Simulation summary

Formula  Space group  Method  Mean distance from Sn to its nearest neighbour [Å]
Si₆CSn₅  Cm  DFT (PBE)  2.651